Calculated properties

Crystal, Symmetry, System, Theory, Compression modulus [GPa], observed
Zn3InAlS6 (zinc indium aluminum sulfide), R3, -, PET-OMat-S (machine-learned potential), 43, -
WSi (tungsten silicide), P4/nmm, -, DFT (PBEsol), 256, -
LaRhSiN, P4/nmm, -, hybrid DFT (HSE06), 162, -
IrPt2Ni intermetallic, Pmmm, -, PET-OMat-S (machine-learned potential), 252, -
Cu2SiS3, Imm2, -, DFT (PBEsol), 94, -
Mn9Co2Pt intermetallic, P-3m1, -, DFT (PBEsol), 300, -
NaCl-type SnAs, -, at 2 GPa, PET-OMAD-S (machine-learned potential), 78, -
Hf2MoCu, P4/mmm, -, PET-MAD-S 1.6 (machine-learned potential), 125, -
ordered Ca2Mg0.5Zn0.5PAs, Cm, -, MACE-MPA-0 (machine-learned potential), 50, -
TaW2ReP4 (tantalum tungsten rhenium phosphide), P-6m2, -, DFT (PBEsol), 249, -
ordered Mg0.75Hg0.25S0.25Se0.75, Amm2, -, SG4, 51, -
NiAu2Zn, Pmmm, -, MACE-MPA-0 (machine-learned potential), 131, -
CrCu3TeSe3, R3m, -, MACE-MPA-0 (machine-learned potential), 25, -
ordered AlP0.8Sb0.2, Imm2, -, PET-MAD-S 1.6 (machine-learned potential), 72, -
HfN (hafnium nitride), P63/mmc, -, DFT (r2SCAN), 285, "HfN (rock salt, Fm-3m): bulk modulus 306 GPa"
LaScNi2Sn2 intermetallic, P-3m1, -, HISS, 96, -
LaTi3 intermetallic, Cmmm, -, DFT (PBEsol), 78, -
NbZnPt2 intermetallic, P4/mmm, -, hybrid DFT (HSE06), 220, -
ordered Ba0.5Ca0.5Ag2S2, C2/m, -, SevenNet-l3i5 (machine-learned potential), 53, -
PbGe7 (lead germanide), Pmm2, -, PET-OMat-S (machine-learned potential), 50, -
Ca2CdH6, Fm-3m, -, PET-OMAD-S (machine-learned potential), 48, -
ordered KNa0.25Li0.75S0.5Se0.5, Fmm2, -, DFT (PBEsol), 27, -
CoGe4 (cobalt germanide), Ccce, -, DFT (PBEsol), 93, -
Ga7P2As4Sb, R3m, -, DFT (PBEsol), 69, -